Simulation summary

At the WC level, the Bi_Mg defect in BaMgH4 (Cmcm, #63) (1 in 8) shows a theoretical widest DOS gap near the Fermi level EF of 0.644 eV and a theoretical highest occupied to lowest unoccupied eigenvalue gap of 0.000 eV. At the r²SCAN level, W3Mo2Si10 (I4/mmm) shows a lattice parameter along the a axis of 3.208 Å and a unit-cell parameter c of 39.04 Å. According to r²SCAN, the neutral Sc_Zr defect in ScZr2InN (P4/mmm, #123) (30-atom cell) has an average nearest-neighbor outward relaxation at the defect site of -0.062 Å and a greatest distance moved by any host atom of 0.071 Å. According to PET-OMat-S (machine-learned potential), Fe substituting for Cu in IrCuIn4 (Fmmm) (1 in 4) has a substitutional energy of 0.44 eV. At the PBEsol level, Zr3NbGa2C2 (P3m1, #156) shows a mean atomic volume of 15.9 A^3/atom. At the r²SCAN level, Y2SiGeO7 (P43) shows a K0 of 151 GPa. According to r2SCAN+rVV10, Co2CuAl4 (I4/mmm, #139) has an electronic DOS in a window of about ±0.2 eV centered on the Fermi energy of 0.648 states/eV per atom. According to HISS, Ba2Rh (P-3m1, #164) has a theoretical electronic band gap of 0.00 eV.